[a learned potential] MnZn2As2 in Pmmn, No. 59, pair: Mn Zn: cost of the cheapest exchange of two atoms by a learned potential = -0.14 eV, height of the lowest other order in a small cell by a learned potential = -12 meV per atom
[a learned potential] CoFe3O6 in C2, No. 5, pair: Co Fe: cost of the cheapest exchange of two atoms by a learned potential = -0.27 eV, height of the lowest other order in a small cell by a learned potential = -19 meV per atom
[a learned potential] Mn2Rh4AlSi in P4/mmm, No. 123, pair: Al Si: cost of the cheapest exchange of two atoms by a learned potential = 0.00 eV, height of the lowest other order in a small cell by a learned potential = -3 meV per atom
[a learned potential] CuFeO(PO4) in C2/c, No. 15, pair: Cu Fe: cost of the cheapest exchange of two atoms by a learned potential = 0.61 eV, height of the lowest other order in a small cell by a learned potential = 30 meV per atom
[a learned potential] Mn3NiN (manganese nickel nitride) in P4/mmm, No. 123, pair: Mn Ni: cost of the cheapest exchange of two atoms by a learned potential = 0.65 eV, height of the lowest other order in a small cell by a learned potential = 38 meV per atom
[a learned potential] LiSrN in P42/mmc, pair: Li Sr: cost of the cheapest exchange of two atoms by a learned potential = 2.76 eV
[a learned potential] NaLi2GaP2 in I-42d, No. 122, pair: Li Na: cost of the cheapest exchange of two atoms by a learned potential = 0.10 eV, height of the lowest other order in a small cell by a learned potential = 4 meV per atom
[a learned potential] K3NaS2 in Ibam, No. 72, pair: K Na: cost of the cheapest exchange of two atoms by a learned potential = 0.04 eV, height of the lowest other order in a small cell by a learned potential = -4 meV per atom